First-principles data

We ran r²SCAN on tetragonal TiCoAl2 [P4/mmm] and found that its unscreened plasma energy of the conduction electrons is 3.41 eV, its lowest volume plasmon energy Ep is 17.87 eV, its solar energy absorption of an opaque layer is 46 %, its light transmittance τv of a 10 nm layer is 29 % and its average interband dielectric loss factor ε″ over the 800–2500 nm band is 33.

When Zr2AuZn2 [P4/mbm] is calculated with r²SCAN, the unscreened plasma energy of the conduction electrons is 2.78 eV, the minimum unscreened plasma energy over polarizations is 2.18 eV, the lowest volume plasmon energy Ep is 14.96 eV, the solar energy absorption of an opaque layer is 46 %, the light transmittance τv of a 10 nm layer is 24 % and the spectral extent of optical hyperbolicity is 0.00 eV.

When rhombohedral La3Rh7Cu2 [R-3m] is calculated with r²SCAN, the unscreened plasma energy of the conduction electrons is 2.89 eV, the minimum unscreened plasma energy over polarizations is 1.94 eV, the lowest volume plasmon energy Ep is 10.36 eV, the −Re(ε)/Im(ε) at a wavelength of 633 nm is 0.27, the solar energy absorption of an opaque layer is 36 % and the light transmittance τv of a 10 nm layer is 19 %.

When tetragonal Ba2Au4AlSi3 [P-4m2] is calculated with r²SCAN, the unscreened plasma energy of the conduction electrons is 4.89 eV, the minimum unscreened plasma energy over polarizations is 4.31 eV, the lowest volume plasmon energy Ep is 12.16 eV, the −Re(ε)/Im(ε) at a wavelength of 633 nm is 0.18, the solar energy absorption of an opaque layer is 42 % and the light transmittance τv of a 10 nm layer is 30 %.

When tetragonal V2ZnAl [P4/mmm] is calculated with r²SCAN, the unscreened plasma energy of the conduction electrons is 3.33 eV, the minimum unscreened plasma energy over polarizations is 2.84 eV, the lowest volume plasmon energy Ep is 16.75 eV, the solar energy absorption of an opaque layer is 46 %, the light transmittance τv of a 10 nm layer is 15 % and the spectral extent of optical hyperbolicity is 0.00 eV.

We ran r²SCAN on tetragonal Ag15ZnIn4 [P4/mmm] and found that its unscreened plasma energy of the conduction electrons is 7.81 eV, its minimum unscreened plasma energy over polarizations is 7.34 eV, its −Re(ε)/Im(ε) at a wavelength of 633 nm is 2.6, its solar energy absorption of an opaque layer is 15 %, its light transmittance τv of a 10 nm layer is 37 % and its spectral extent of optical hyperbolicity is 0.00 eV.

We ran r²SCAN on Ni3Cu [I4/mmm] and found that its unscreened plasma energy of the conduction electrons is 6.20 eV, its minimum unscreened plasma energy over polarizations is 5.90 eV, its lowest volume plasmon energy Ep is 4.95 eV, its optical transparency window width ΔE above the plasmon is 0.00 eV, its −Re(ε)/Im(ε) at a wavelength of 633 nm is 0.78 and its solar energy absorption of an opaque layer is 27 %.

When NbBeBi [Cmcm] is calculated with r2SCAN+rVV10, the unscreened plasma energy of the conduction electrons is 3.88 eV, the minimum unscreened plasma energy over polarizations is 2.01 eV, the lowest volume plasmon energy Ep is 17.41 eV, the solar energy absorption of an opaque layer is 48 %, the light transmittance τv of a 10 nm layer is 24 % and the spectral extent of optical hyperbolicity is 0.00 eV.

When rhombohedral Ti4Co3Rh [R-3m] is calculated with r²SCAN, the unscreened plasma energy of the conduction electrons is 3.78 eV, the lowest volume plasmon energy Ep is 15.19 eV, the solar energy absorption of an opaque layer is 47 %, the light transmittance τv of a 10 nm layer is 20 %, the spectral extent of optical hyperbolicity is 0.00 eV and the average interband dielectric loss factor ε″ over the 800–2500 nm band is 24.

We ran r²SCAN on monoclinic LaYNi [P21/m] and found that its unscreened plasma energy of the conduction electrons is 2.64 eV, its minimum unscreened plasma energy over polarizations is 2.24 eV, its lowest volume plasmon energy Ep is 11.83 eV, its −Re(ε)/Im(ε) at a wavelength of 633 nm is 0.07, its solar energy absorption of an opaque layer is 43 % and its light transmittance τv of a 10 nm layer is 27 %.

We ran r²SCAN on hexagonal La3Pt2AuIn3 [P-62m] and found that its unscreened plasma energy of the conduction electrons is 3.28 eV, its minimum unscreened plasma energy over polarizations is 2.22 eV, its lowest volume plasmon energy Ep is 11.42 eV, its −Re(ε)/Im(ε) at a wavelength of 633 nm is 0.32, its solar energy absorption of an opaque layer is 44 % and its light transmittance τv of a 10 nm layer is 26 %.

When tetragonal Sr2PdAu7 [P-4m2] is calculated with r²SCAN, the unscreened plasma energy of the conduction electrons is 4.03 eV, the −Re(ε)/Im(ε) at a wavelength of 633 nm is 0.06, the solar energy absorption of an opaque layer is 43 %, the light transmittance τv of a 10 nm layer is 35 %, the spectral extent of optical hyperbolicity is 0.00 eV and the average interband dielectric loss factor ε″ over the 800–2500 nm band is 30.

We ran r²SCAN on tetragonal LaPd2GeP [I4mm] and found that its unscreened plasma energy of the conduction electrons is 4.57 eV, its minimum unscreened plasma energy over polarizations is 4.16 eV, its lowest volume plasmon energy Ep is 14.49 eV, its solar energy absorption of an opaque layer is 49 %, its light transmittance τv of a 10 nm layer is 32 % and its spectral extent of optical hyperbolicity is 0.00 eV.

We ran r²SCAN on monoclinic Ca2Ru2Ga3 [C2/m] and found that its unscreened plasma energy of the conduction electrons is 3.40 eV, its minimum unscreened plasma energy over polarizations is 2.21 eV, its lowest volume plasmon energy Ep is 14.31 eV, its −Re(ε)/Im(ε) at a wavelength of 633 nm is 0.25, its solar energy absorption of an opaque layer is 47 % and its light transmittance τv of a 10 nm layer is 35 %.

We ran r²SCAN on hexagonal SrPd6Ga4 [P-6m2] and found that its unscreened plasma energy of the conduction electrons is 3.95 eV, its lowest volume plasmon energy Ep is 11.76 eV, its −Re(ε)/Im(ε) at a wavelength of 633 nm is 0.33, its solar energy absorption of an opaque layer is 39 %, its light transmittance τv of a 10 nm layer is 28 % and its spectral extent of optical hyperbolicity is 0.00 eV.

When orthorhombic Sc3Zn3Ga2 [Cmcm] is calculated with r²SCAN, the unscreened plasma energy of the conduction electrons is 2.82 eV, the minimum unscreened plasma energy over polarizations is 2.33 eV, the lowest volume plasmon energy Ep is 13.91 eV, the −Re(ε)/Im(ε) at a wavelength of 633 nm is 0.29, the solar energy absorption of an opaque layer is 43 % and the light transmittance τv of a 10 nm layer is 33 %.

We ran r2SCAN+rVV10 on cubic As5Se8 [F-43m] and found that its unscreened plasma energy of the conduction electrons is 1.45 eV, its lowest volume plasmon energy Ep is 8.42 eV, its interband absorption onset energy is 0.72 eV, its solar energy absorption of an opaque layer is 56 %, its light transmittance τv of a 10 nm layer is 32 % and its average interband dielectric loss factor ε″ over the 800–2500 nm band is 5.7.

When hexagonal GaVS2 [P-6m2] is calculated with r²SCAN, the unscreened plasma energy of the conduction electrons is 2.81 eV, the minimum unscreened plasma energy over polarizations is 2.40 eV, the lowest volume plasmon energy Ep is 3.10 eV, the optical transparency window width ΔE above the plasmon is 0.00 eV, the solar energy absorption of an opaque layer is 48 % and the light transmittance τv of a 10 nm layer is 26 %.

We ran r²SCAN on orthorhombic CaAg6Al6 [Immm] and found that its unscreened plasma energy of the conduction electrons is 4.72 eV, its lowest volume plasmon energy Ep is 12.11 eV, its −Re(ε)/Im(ε) at a wavelength of 633 nm is 0.63, its solar energy absorption of an opaque layer is 29 %, its light transmittance τv of a 10 nm layer is 20 % and its spectral extent of optical hyperbolicity is 0.00 eV.

When Pd2AuTe3 [P-3m1] is calculated with r²SCAN, the unscreened plasma energy of the conduction electrons is 3.07 eV, the minimum unscreened plasma energy over polarizations is 2.51 eV, the lowest volume plasmon energy Ep is 16.04 eV, the −Re(ε)/Im(ε) at a wavelength of 633 nm is 0.41, the solar energy absorption of an opaque layer is 34 % and the light transmittance τv of a 10 nm layer is 17 %.

We ran r²SCAN on tetragonal BaPd2InSb [P4/nmm] and found that its unscreened plasma energy of the conduction electrons is 4.26 eV, its minimum unscreened plasma energy over polarizations is 3.79 eV, its lowest volume plasmon energy Ep is 11.49 eV, its −Re(ε)/Im(ε) at a wavelength of 633 nm is 0.82, its solar energy absorption of an opaque layer is 40 % and its light transmittance τv of a 10 nm layer is 52 %.

When monoclinic TaRh2Te6 [C2/m] is calculated with r2SCAN+rVV10, the unscreened plasma energy of the conduction electrons is 3.00 eV, the minimum unscreened plasma energy over polarizations is 2.37 eV, the lowest volume plasmon energy Ep is 18.65 eV, the solar energy absorption of an opaque layer is 48 %, the light transmittance τv of a 10 nm layer is 27 % and the spectral extent of optical hyperbolicity is 0.00 eV.

When orthorhombic Ti2Rh3Ge [Cmmm] is calculated with r²SCAN, the unscreened plasma energy of the conduction electrons is 4.29 eV, the minimum unscreened plasma energy over polarizations is 2.54 eV, the lowest volume plasmon energy Ep is 14.56 eV, the solar energy absorption of an opaque layer is 44 %, the light transmittance τv of a 10 nm layer is 17 % and the spectral extent of optical hyperbolicity is 0.00 eV.

We ran r²SCAN on trigonal Mg7Ag2Ga [P3m1] and found that its unscreened plasma energy of the conduction electrons is 5.65 eV, its minimum unscreened plasma energy over polarizations is 4.91 eV, its lowest volume plasmon energy Ep is 10.24 eV, its −Re(ε)/Im(ε) at a wavelength of 633 nm is 0.54, its solar energy absorption of an opaque layer is 25 % and its light transmittance τv of a 10 nm layer is 16 %.